Computed values

harmonic transition-state theory on r2SCAN+rVV10//rev-vdW-DF2 run on reaction CH3OH* → CH3O* + H* on Ir(111) precovered with 1.9 hfac per nm², 1.61 nm² cell, hfac: hexafluoroacetylacetonate (remark: the same calculation in rev-vdW-DF2 missed its lab check on clean surfaces' barriers; the barrier may be too high, as the path starts above the reactants' lowest state) finished: log10 kf(200 °C) in s⁻¹ = 2.9, log10 kf(300 °C) in s⁻¹ = 4.6, log10 kf(400 °C) in s⁻¹ = 5.8, log10 of the reverse rate constant in s⁻¹ at 300 °C, per site at unit coverages = 7.3
harmonic transition-state theory on optB88-vdW//rev-vdW-DF2 run on the reaction MoO2(acac)2* → MoO2(acac)* + acac* on Mo(321) precovered with 1.2 acac per nm², 1.67 nm² cell, acac: acetylacetonate (remark: the same calculation in rev-vdW-DF2 missed its lab check on clean surfaces' barriers; the barrier may be far too high, as the path may not begin at the reactant's lowest pose; DFT didn't follow the whole path; may be too fast, as any rise to the separated fragments isn't counted) finished: log10 kf(200 °C) in s⁻¹ = 8.5, log10 kf(300 °C) in s⁻¹ = 9.2, log10 kf(400 °C) in s⁻¹ = 9.8, log10 of the reactive sticking probability at 300 °C, assuming no blocking by the layer = 0.0